With HSE06+D3, we obtain for orthorhombic SeOH2 [Pca21, orthorhombic] an electron effective mass of 0.53 m_e.
Calculations on beta-NaFeO2-type ZnGeN2 (-1% uniaxial strain along [001]) with r2SCAN yield an electron effective mass of 0.20 m_e.
Calculations on monoclinic TaLaBa2O6 [C2/m, monoclinic] (+1% uniaxial strain along [100]) with r2SCAN (remark: doubtful) yield an electron effective mass of 0.76 m_e.
With PBEsol, we obtain for Cu2SiSe3 [Cc] (+1.5% biaxial strain in the (010) plane) (remark: doubtful: the gap is so narrow that the bands may be inverted) an electron effective mass of 0.06 m_e.